Calculated properties

| compound | system | method | remark | result |
|---|---|---|---|---|
| α-cristobalite SiO₂(101) slab with single (Q3) silanols at a coverage of 4.9 nm⁻² | C atom (in C6H17HfN2Se; bonded to 2 H, N and C; one of 2 alike) of the adsorbed product of the step O-Hf(NEtMe)3* + H2Se → O-Hf(NEtMe)2(SeH)* + HNEtMe (earlier: Hf(NEtMe)4 binds at O-H and loses NEtMe as HNEtMe), surface coverage 0.61 nm⁻² | r²SCAN on r²SCAN+rVV10 geometries | the product may have lower forms | ground-state q_Bader(C) 0.40 e; final-state partial charge on C from Bader analysis, including the charge of the core hole -0.73 e; increase in the adsorbate's Bader electron population with the core hole (an overestimate of the charge transfer) 0.07 |
| Ru(0001) with 1 ML of H in fcc sites | C atom (in C7H20NSi, which has no bond to the surface; bonded to 2 H, C and N; one of 2 alike) of reacted SiMe3(NEt2) (turned into C7H20NSi (with H from the slab, with no bond to the surface)), surface coverage 0.99 nm⁻² | r²SCAN on r²SCAN+rVV10 geometries | other products may be lower | ground-state q_Bader(C) 0.21 e; range (max − min) of C 1s shifts over like atoms in the initial-state approximation 0.22 eV |